{"formula": "a-SiO2 surface at a coverage of 4.1 OH/nm²", "case": "band of the Hf-N stretch of N bonded to two C and Hf (mixed with the N-C stretch of CH3 bonded to N; one mode per cell) at the reacting site before the step (O)2Hf(NEtMe)2* + H2O → (O)2Hf(NEtMe)(OH)* + HNEtMe (earlier: Hf(NEtMe)4 binds at O-H and loses NEtMe as HNEtMe, then the grafted group loses NEtMe as HNEtMe to another O-H), A_cell = 1.5 nm²", "xc": "r²SCAN+rVV10", "remark": "not checked against measurements; one small patch, and a learned potential made the glass", "infrared intensity per cell for polarization perpendicular to the surface [km/mol]": 12}
{"formula": "β-Si3N4(0001) with 6.0 NH2 and 6.0 NH per nm²", "case": "band of the bend of CH bonded to two C and Hf (mixed with the C-C stretch of CH bonded to two C and Hf; the 2nd highest in wavenumber of 5 such; 3 modes per cell) at the reacting site after the step N-H* + Hf(MeCp)2Me(OMe) → N-Hf(MeCp)2(OMe)* + CH4, 1.5 nm² cell", "xc": "DFT (PBEsol)", "remark": "not checked against measurements; the product may have lower forms; rough, from few k-points", "infrared intensity per cell, sum of the two in-plane polarizations [km/mol]": 9.6}
{"formula": "otherwise H-terminated Si(110)", "case": "band of the Ge-H stretch of GeH bonded to three Si (one mode per cell) at the reacting site before the step Cl* + H* → HCl(g) (at two top atoms that face each other across a trough (Ge-Cl and Ge-H)), A_cell = 1.3 nm²", "xc": "r²SCAN+rVV10", "remark": "not checked against measurements", "infrared intensity per cell for polarization perpendicular to the surface [km/mol]": 8.9}
{"formula": "hydroxyl-terminated α-Al2O3(0001) (15.3 μ-OH/nm²)", "case": "band of the rock of CH3 bonded to C (mixed with the twist of CH2 bonded to C and Zn; the higher in wavenumber of 2 such; one mode per cell) at the reacting site after the step O-SiMe3* + ZnEt2 → O-ZnEt* + SiMe3Et (earlier: SiMe3(NMe2) binds at O-H and loses NMe2 as HNMe2), A_cell = 1.4 nm²", "xc": "DFT (PBEsol)", "remark": "not checked against measurements; another conformer than in r2SCAN+rVV10; the product may have lower forms", "infrared intensity per cell for polarization perpendicular to the surface [km/mol]": 0.0}
{"formula": "a-InGaZnO4 surface at a coverage of 6.9 OH/nm²", "case": "band of the Ga-O stretch of OH bonded to Ga (the higher in wavenumber of 2 such; one mode per cell) at the reacting site before the step O-H* + O-ZnEt* → (O)2Zn* + C2H6 (earlier: ZnEt2 binds at O-H and loses Et as C2H6), A_cell = 1.2 nm²", "xc": "DFT (PBEsol)", "remark": "not checked against measurements; one small patch, and a learned potential made the glass", "infrared intensity per cell for polarization perpendicular to the surface [km/mol]": 8.9}
{"formula": "hydroxyl-covered monoclinic HfO2(001) with 7.6 bridged OH groups per nm²", "case": "band of the bend of OH bonded to two Hf and Mo (mixed with the bend of OH bonded to two Hf; the higher in wavenumber of 2 such; one mode per cell) at the reacting site after the step O-H* + MoO2Cl2 → O-MoO2Cl* + HCl, A_cell = 1.1 nm²", "xc": "r²SCAN+rVV10", "remark": "not checked against measurements; the product may have lower forms", "infrared intensity per cell for polarization perpendicular to the surface [km/mol]": 41}
{"formula": "clean Ru(0001)", "case": "band of the skeletal bend at N bonded to two C and two Ru (mixed with the rock of CH3 bonded to N; the higher in wavenumber of 2 such; one mode per cell) at the reacting site before the step SiMe3* → SiMe2* + Me* (earlier: SiMe3(NMe2) dissociates at its bond to NMe2), A_cell = 1.0 nm²", "xc": "r²SCAN+rVV10", "remark": "not checked against measurements", "infrared intensity per cell for polarization perpendicular to the surface [km/mol]": 0.0}
{"formula": "clean Mo(110)", "case": "band of the C-H stretch of CH3 bonded to Al and Mo (the lower in wavenumber of 2 such; one mode per cell) at the reacting site after the step AlMe3 → AlMe2* + Me*, A_cell = 1.1 nm²", "xc": "r²SCAN+rVV10", "remark": "not checked against measurements; the product may have lower forms", "infrared intensity per cell for polarization perpendicular to the surface [km/mol]": 1.7}